Calculated properties

Y<sub>5</sub>Si<sub>4</sub> (111) surface (P4<sub>1</sub>2<sub>1</sub>2); r2SCAN; surface energy 1.29 J/m2